SiH3(NEt2) adsorbed on bare Mo(110) (coverage 0.89 per nm², reacted: split into SiC4H11N (on Mo) and 2 × H (on Mo), 1 Si-H and 1 C-H bonds opened) was studied in r2SCAN+rVV10 (remark: this method missed its lab check; other products may be lower), where its adsorption energy of the reacted state relative to the gas-phase molecule (negative if exothermic) equals -4.39 eV.
An O atom (bonded to 2 In, 1 Ga and 1 Zn at 1.86 to 2.27 Å) in amorphous InGaZnO_x (In/Ga/Zn molar ratio 4/2/3) (quenched sample no. 1, free of defects) was studied in r2SCAN with semicore states (remark: such values missed their lab check; a learned potential made the glass), where its ¹⁷O QCC (C_Q) equals 3.14 MHz.
Within scalar-relativistic ωB97M-V, an isolated neutral Mn–W atom pair (lowest electronic state found, relative to the separated-atom limit) (remark: not checked against measurements) is found to have a two-body interaction energy at 0.3 Å separation of 10177.0 eV, a two-body interaction energy at 0.35 Å separation of 6760.0 eV, a two-body interaction energy at 0.4 Å separation of 4579.3 eV, a two-body interaction energy at 0.45 Å separation of 3183.3 eV, a two-body interaction energy at 0.5 Å separation of 2275.5 eV and a two-body interaction energy at 0.6 Å separation of 1228.5 eV.
the abstraction B(CH3)3(g) + H(g) → B(CH2)(CH3)2(g) + H2(g) was studied in PW6B95-D3(BJ)//ωB97X-D3(BJ) (remark: the same calculation in ωB97M-V missed its lab check on activation energies), where its activation enthalpy at 298 K relative to the separated reactants on the doublet surface equals 14.9 kJ mol⁻¹.
The reaction Si-O + CH3OH → Si-OCH3 + H-O of one molecule with one Si-O bond in amorphous SiO2 (at one 1.62 Å bond picked as typical, with the attacked Si bonded to 4 O, and the leaving O to 2 Si at an angle of 142° to the bond) was studied in r2SCAN+rVV10 (remark: not checked against measurements; a learned potential made the glass), where its pre-reactive complex energy relative to the separated reactants (free molecule and empty glass) equals -0.58 eV.
Within r2SCAN+rVV10, the reaction O-H* + HfCpCl3 → O-Hf(C5H5)Cl2* + HCl (HfCpCl3 = trichloro(cyclopentadienyl)hafnium) on a-Al2O3 (7.2 OH/nm²) (simulation cell cross-section 1.11 nm²) (remark: this method missed its lab check on barriers; a higher saddle may lie on the way; a lower path may exist; one patch of a glass that a learned potential made; other bonds change too; the slab has a lower form) is found to have an ETS relative to the separated reactants of -0.92 eV.
The band of the wag of CH2 bonded to C and N (3 modes per cell) at the reacting site after the step Si-H* + Hf(NEtMe)4 → Si-Hf(NEtMe)3* + HNEtMe on H-passivated Si(111) surface with one H bonded to each top-layer Si (supercell cross-section 1.2 nm²) was studied in PBEsol (remark: the product may have lower forms), where its intensity-weighted mean harmonic frequency equals 1306 cm-1.
Si–C bond cleavage by aqueous NH2O⁻ in the low-k organosilicate cluster model SiF3-CH3 (microsolvated by 3 extra waters, 1 mol/L etchant, associative route) was studied in LC-ωPBE-D3(BJ)/SMD//B3LYP-D4 (remark: this method missed its lab check), where its Gibbs free energy barrier at 25 °C (largest rise from the reactants or any preceding minimum) equals 126.9 kJ mol⁻¹ and its log₁₀(k_TST/s⁻¹) per bond (25 °C, [etchant] = 1 M) equals -9.4.
Rh(CH2CHCH2)(CO)2* + H* → Rh(CO)2* + CH3CHCH2* on RhAl(110) (Al/Rh termination) was studied in RPBE//rev-vdW-DF2 (remark: the saddle is only one stage's, and another may be higher; DFT didn't follow the whole path), where its reaction barrier referenced to the separately adsorbed reactants equals 0.97 eV.
a rutile TiO2 supercell (16 formula units) containing 1 oxygen vacancy and 2 Al substituting for Ti (lowest arrangement found, (110) film at -2% biaxial strain, space group Fmm2, the ideal rutile cell's axes a ≤ b) was studied in PBEsol (remark: the same calculation in r2SCAN+rVV10 missed its lab check; the rutile cell can't hold a distortion that may lower it; for one orientation of the dopants; r2SCAN+rVV10 missed a lab check of how strain shifts anatase's soft mode; undoped rutile TiO2 comes out much too soft), where its soft-mode frequency along the a axis equals 236 cm-1, its frequency of the b-polarised soft phonon equals 236 cm-1, its soft phonon frequency for polarization along c equals 75 cm-1, its soft-mode fraction of the ionic dielectric constant along a equals 0.11, its ratio of the soft-mode dielectric strength to the ionic permittivity along b equals 0.11 and its relative contribution of the soft mode to the lattice dielectric constant along c equals 0.53.
interstitial H in amorphous In-Zn oxide (In:Zn = 5:1) was studied in r2SCAN (remark: a learned potential made the glass; not checked against measurements; leaves out levels buried in the valence band; some of its traps are shallow in r2SCAN, and may ionise in a larger cell), where its standard deviation over sites of the filled Kohn-Sham defect level (charge -1, as a hydroxyl beside two trapped electrons) equals 0.22 eV.
the reaction AlH(CH3)2* + RuF5* → AlH(CH3)2F* + RuF4* on Al-terminated RuAl(100) was studied in harmonic transition-state theory on RPBE//rev-vdW-DF2, where its log10 of the forward reaction rate per site in s⁻¹ at unit coverages and 200 °C equals 7.0, its log10 of the forward reaction rate per site in s⁻¹ at unit coverages and 300 °C equals 8.2, its log10 of the forward reaction rate per site in s⁻¹ at unit coverages and 400 °C equals 9.0 and its log10 of the reverse rate constant in s⁻¹ at 300 °C, per site at unit coverages equals -8.5.
substitutional Ir on the Ti site in amorphous TiB2 (averaged over the different sites) was studied in r2SCAN (remark: a learned potential made the glass), where its q_Bader(Ir) equals -0.60 e, its Bader volume of Ir equals 17.6 Å³, its local magnetic moment of Ir equals 0.0 Bohr magnetons and its nearest-neighbour distance from Ir equals 2.18 angstrom.
Within HSE06 on r2SCAN+rVV10 geometries, Al0.75Sc0.25N (wurtzite), Lu content 4.17% of cation sites (zero stress, one Al34Sc12Lu2N48 special quasirandom structure (SQS)) (remark: this method missed its lab check) is found to have a calculated energy band gap (counting any defect levels) of 4.76 eV.
Within PBEsol, Hf0.5Zr0.5O2 + 3.12 at.% Co (cation basis), orthorhombic Pbca, antipolar, with 1.56% of O sites empty to balance the dopant charge (zero stress, one Zr16Hf15CoO63 special quasirandom structure (SQS)) (remark: not checked against measurements) is found to have a shortest cell edge in the pseudocubic setting of 5.003 angstrom, a median of the three pseudocubic lattice parameters of 5.067 angstrom and a long-axis lattice parameter of the pseudocubic cell of 5.227 angstrom.
the aqueous cleavage of the Al-O bond of [Al(OH)3-OSi(OH)3]⁻ (a cluster model of a silicate of Al) by HF with H3O⁺ (3 additional explicit water molecules, 1 M preassociated etchant, incoming ligand binds to the metal first) was studied in B3LYP-D4/C-PCM (remark: this method missed its lab check; the metal has fewer neighbors than in many solids, so may react far more easily than its film; the metal may hold too few waters; ωB97M-V's barriers on metals are below measured ones; forms with a further bridge, which can be much lower, were left out), where its free energy rise between the two structures that determine the ωB97M-V barrier (25 °C) equals 51.5 kJ mol⁻¹.
an Al adatom on Ir(111) was studied in r2SCAN+rVV10, where its adatom–Ir bond length (shortest) at the most stable site equals 2.43 angstrom, its vertical distance above the outermost atom of the clean surface, at the minimum-energy site equals 1.83 angstrom, its Bader charge q in the most favorable site equals 1.48 e, its adatom spin moment magnitude (Hirshfeld) at the preferred adsorption site equals 0.00 Bohr magnetons and its ΔE(hcp − fcc) equals -0.121 eV.
Within HSE06, a vacancy of Mo beside O on S's site in free-standing monolayer 2H-MoS2 (remark: the spin is unsure; may be a broken-symmetry spin state; such sites, shapes and spins missed their lab check) is found to have a net magnetic moment from spin at q = 0 of 0.0 Bohr magnetons.
CaHfO3 perovskite ((111) epitaxial film at a biaxial misfit strain of 0%, P21/c phase, pseudocubic axes chosen so that a ≤ b ≤ c) was studied in LDA (remark: the same calculation in PBEsol on the r2SCAN+rVV10 structure missed its lab check), where its clamped-ion permittivity ε∞,a equals 4.41, its ε∞ along b equals 4.50 and its optical-frequency dielectric constant for E ∥ c equals 4.50.
Within r2SCAN-D4//ωB97X-D3(BJ), the polar dissociation of an isolated TeO2Cl2 molecule by electron impact to isomerized TeO2Cl⁺ and Cl⁻ (remark: not checked against measurements) is found to have a 0 K thermochemical threshold energy of 8.24 eV.
Within harmonic transition-state theory on RPBE//rev-vdW-DF2, the reaction acac* → CH3C(O)CHC(CH2)O* + H* on Si-terminated NiSi2(111) (acac: acetylacetonate) is found to have a log10(k1/s⁻¹), forward step, T = 200 °C of 5.6, a log10(k1/s⁻¹), forward step, T = 300 °C of 6.7, a log10(k1/s⁻¹), forward step, T = 400 °C of 7.5 and a log10 of the reverse rate constant in s⁻¹ at 300 °C, per site at unit coverages of 7.6.
Within RPBE//r2SCAN+rVV10, the reaction Sn(Me2amd)* + 3 F* → Sn vacancy + SnF3(Me2amd)(g) (Me2amd = N,N'-dimethylacetamidinate) at a top Sn atom (originally bonded to 6 F) on SnF4(001) (1.65 nm² cell) (remark: not checked against measurements) is found to have an etch product desorption energy of 0.92 eV.
The reaction NH2* → NH* + H* (decomposition of an adsorbed fragment; the group's H moves to a surface N atom that is three or more bonds from its site, and its N atom bonds to a surface Ga atom that is two bonds from its site) at two bonded surface atoms (Ga-NH2 and N-H) on otherwise clean GaN(11-20) (1.14 nm² cell) was studied in transition-state theory on r2SCAN+rVV10 (remark: this method missed its lab check on barriers), where its common logarithm of the reaction rate constant over the barrier (s⁻¹) at T = 700 °C equals 4.1, its common logarithm of the reaction rate constant over the barrier (s⁻¹) at T = 900 °C equals 5.5 and its common logarithm of the reaction rate constant over the barrier (s⁻¹) at T = 1100 °C equals 6.6.
A C atom (in C4H9S; bonded to 2 H, C and S) of reacted BuSH (split into C4H9S (on W) and H (on W)) on clean W(110) (0.88 nm⁻² coverage) was studied in PBEsol ΔSCF on r2SCAN+rVV10 geometries (remark: its lab check passed, but had no case like this; other products may be lower), where its carbon 1s electron binding energy below the Fermi level after calibration against a single experimental peak equals 284.96 eV.